Calculated properties

TaSi2 [P6222] (C40 structure, in shear on (0001) along [-12-10], other stresses relaxed) was studied in r²SCAN, where its strain normal to the plane (at 1.4% shear strain) equals 0.0 %, its strain normal to the plane (at 3.5% shear strain) equals 0.1 %, its strain normal to the plane (at 7% shear strain) equals 0.3 %, its strain normal to the plane (at 10.5% shear strain) equals 0.6 %, its strain normal to the plane (at 14% shear strain) equals 1.1 % and its strain normal to the plane (at 17.5% shear strain) equals 1.7 %.

An Al atom (bonded to 3 Cl, and to 3 O of the surface) of intact adsorbed Al2Cl6 on surface-hydroxylated (0001) α-Al$_{2}$O$_{3}$ (areal density of bridging OH = 15.3 nm⁻²) (coverage 0.73 × 10¹⁴ cm⁻²) was studied in r2SCAN ΔSCF on r2SCAN+rVV10 geometries (remark: not checked against measurements; partly dissociated, with a bond stretched by over 18%), where its core-level Al 2p3/2 binding-energy shift (relative to Al bonded to 4 Cl in gaseous Al2Cl6) equals -3.52 eV, its initial-state part of the Al 2p3/2 shift (relative to Al bonded to 4 Cl in gaseous Al2Cl6) equals -2.67 eV and its final-state (screening) part of the Al 2p3/2 shift (relative to Al bonded to 4 Cl in gaseous Al2Cl6) equals -0.85 eV.

Within r2SCAN on r2SCAN+rVV10 geometries, one Ar atom in vitreous WO$_{3}$ (at the minimum-energy site of one simulation cell, centre 3.2 Å from the closest atom of the guest-free glass, closest contact Ar···O = 3.26 Å) (remark: not checked against measurements; a learned potential made the glass; bonds of the glass change; its cells are open ones, with large voids; counted from a lower form of the glass) is found to have a solution energy (from the free gas, negative if bound) of -0.08 eV.

Within r²SCAN, Bi at the bcc Mo Σ19 (116)[1$\bar{1}$0] symmetric tilt boundary (solute on the Mo site 1.6 Å away from the interface plane, boundary area of 0.61 nm² per solute atom) (remark: this method missed its lab check) is found to have a segregation energy from a substitutional site in bulk Mo (negative if bound) of -1.98 eV.